Calculated properties

1. AlGa3P2As2 (space group Fmm2, no. 42): HSE06 hybrid DFT longest P–X distance (X = first-shell neighbor) 2.385 Å
2. InAl7As7P (space group Cm), -3% biaxial strain in the (100) plane: r2SCAN meta-GGA longest P–X distance (X = first-shell neighbor) 2.537 Å, strain along the (100) plane normal 1.577 %
3. B3N2P (space group Fmm2, no. 42), at 3 GPa: r2SCAN+D3(BJ) longest P–X distance (X = first-shell neighbor) 1.847 Å, volumetric strain -7.524 %
4. Al8N2P4SbAs (space group Amm2, no. 38), -1.5% uniaxial strain along [001]: r2SCAN meta-GGA longest P–X distance (X = first-shell neighbor) 2.367 Å, mean transverse strain ε_trans 0.507 %
5. In2PAs (space group Pm, no. 6), +0.5% biaxial strain in the (100) plane: r2SCAN meta-GGA longest P–X distance (X = first-shell neighbor) 2.581 Å, strain along the (100) plane normal -0.371 %
6. TiCaP2O8 (space group C2/m, no. 12), +3.6% biaxial strain in the (100) plane: r2SCAN meta-GGA longest P–X distance (X = first-shell neighbor) 1.561 Å, strain along the (100) plane normal -1.925 %
7. B4NP2As (space group Pmm2, no. 25), at 1 GPa: r2SCAN+D3(BJ) longest P–X distance (X = first-shell neighbor) 2.009 Å, volumetric strain -3.320 %
8. Sn3Ba8GeP8 (space group P1, no. 1), -0.8% biaxial strain in the (001) plane: r2SCAN meta-GGA longest P–X distance (X = first-shell neighbor) 2.487 Å, strain along the (001) plane normal 0.551 %
9. Al2In3B3P8 (space group P222, no. 16), -1% biaxial strain in the (010) plane: r2SCAN meta-GGA longest P–X distance (X = first-shell neighbor) 2.466 Å, strain along the (010) plane normal 0.906 %
10. InZnPO (space group Pmc2_1, no. 26), -2.25% uniaxial strain along [100]: r2SCAN meta-GGA longest P–X distance (X = first-shell neighbor) 2.514 Å, mean transverse strain ε_trans 0.942 %
11. BaP2O4H4 (space group Ccce, no. 68), -1% uniaxial strain along [001]: r2SCAN+D3(BJ) longest P–X distance (X = first-shell neighbor) 1.512 Å
12. enargite-type Cu3PSe4, +3% uniaxial strain along [100]: r2SCAN meta-GGA longest P–X distance (X = first-shell neighbor) 2.292 Å, mean transverse strain ε_trans -0.869 %
13. BaHfAsPO8 (space group Cm), +1.6% biaxial strain in the (100) plane: HSE06 hybrid DFT longest P–X distance (X = first-shell neighbor) 1.552 Å, strain along the (100) plane normal -1.200 %
14. MoP2 (space group Cmc21), -0.75% uniaxial strain along [100]: r2SCAN meta-GGA longest P–X distance (X = first-shell neighbor) 2.161 Å, mean transverse strain ε_trans 0.160 %
15. GaIn2AlP3Sb (space group Pm, no. 6), -0.8% biaxial strain in the (001) plane: HSE06 hybrid DFT longest P–X distance (X = first-shell neighbor) 2.625 Å, strain along the (001) plane normal 0.429 %
16. Mn4PAs3 (space group Pm), +3.6% uniaxial strain along [001]: DFT (PBEsol) longest P–X distance (X = first-shell neighbor) 2.514 Å, mean transverse strain ε_trans -1.093 %